Computed values

Crystal & System & Method & Remark & Result \\
\hline
amorphous La2Si2O7 & reaction La-O + H2 → La-H + H-O of one molecule with one La-O bond, at one 2.36 Å bond picked for a low transition state and for a low product, with the attacked La bonded to 7 O, and the leaving O to 3 La at angles of 109° and 110° to the bond & r2SCAN+rVV10 & a learned potential made the glass; other bonds change too; the attacked bond doesn't fully break & ZPVE contribution to the reaction energy ΔE_r (w.r.t. the gas-phase reactant and guest-free glass) 0.17 eV \\
β-PbF2 (111) facet & ligand transfer F* + SiCl2(CH3)2 → Cl* + SiFCl(CH3)2, which hands Cl to a top Pb atom (originally bonded to 7 F), simulation cell with a 1.35 nm² cross-section parallel to the surface & r2SCAN+rVV10 & may include a rearrangement of the surface & ΔE_ZPE for the reaction, from isolated reactants to isolated products 0.02 eV \\
hydroxylated monoclinic HfO2(-111), with 2.3 terminal OH and 2.3 bridging OH per nm² & reaction O-H* + SiH2(NHtBu)2 → O-SiH2(NHtBu)* + tBuNH2 (first ligand exchange), 1.31 nm² cell & r2SCAN+rVV10 & - & ZPE(separated products) − ZPE(separated reactants) 0.04 eV \\
(2×1) Ge(100) with one hydrogen atom chemisorbed on each atom of the surface dimers & etch step (*Ge)GeF3 → *GeF + GeF2(g) (GeF2 leaving; once the site has reacted with 2 HF), computational cell spanning 1.28 nm² in the surface plane & r2SCAN+rVV10 & may include the relief of strain in an etched pit & zero-point vibrational energy correction to the reaction energy, products at infinite separation -0.06 eV \\
Si2N2O (amorphous, surface groups per nm²: 1.7 NH2, 3.4 OH, 3.4 NH) & etch step (*NH)(*O)SiF2 + HF(g) + HF(g) → (*NH)SiF3 + *OH + HF(g) (HF breaking the Si-O back bond, with a second HF as the proton's relay; once the site has reacted with 1 HF), Si with initial-state bonds to F at 1.58 and 1.60 Å, to O at 1.62 Å and to N at 1.68 Å, 1.62 Å bond cleaving, in a 1.18 nm² cell & r2SCAN+rVV10 & its edge-sharing tetrahedra may be unusually reactive; one patch of a glass that a learned potential made; one site of one small amorphous model; the surface is metastable, as it has a lower form & ZPE(separated products) − ZPE(separated reactants) 0.10 eV \\
bare Ti(0001) & reaction Ti(NMe2)4 → Ti(NMe2)3* + NMe2* (dissociative adsorption), 1.19 nm² cell & r2SCAN+rVV10 & r2SCAN+rVV10's magnetism here may be an artefact & difference in zero-point energy between the product and the separated reactants (product minus reactants) -0.06 eV \\
β-Si3N4(0001) with respective NH2 and NH surface densities of 6.0 and 6.0 nm⁻² & reaction N-SiH2I* + NH2 → N-SiH2(NH2)* + I (ligand's substitution by a radical; following N-H* + SiH2I2 → N-SiH2I* + HI; the grafted Si is bonded to one NH of the surface), calculated in a cell of 1.50 square nanometers & r2SCAN+rVV10 & the products apart lie too high, without the free I atom's spin-orbit coupling & ZPE(separated products) − ZPE(separated reactants) 0.18 eV \\
amorphous phase of InGaZnO4 & reaction In-O + H2S → In-SH + H-O of one molecule with one In-O bond, single representative site, r(In–O) = 2.13 Å, 6 O on the attacked In, 1 Ga + 2 In on the leaving O, angles to the bond 98°/136° & r2SCAN+rVV10 & a learned potential made the glass; other bonds change too; the molecule falls apart with no barrier & ZPVE contribution to the reaction energy ΔE_r (w.r.t. the gas-phase reactant and guest-free glass) 0.19 eV \\